Compound	Space group	Functional	Remark	Highest zone-center phonon frequency [cm⁻¹]
orthorhombic NbAl	#63	DFT (r2SCAN)	without LO-TO splitting	475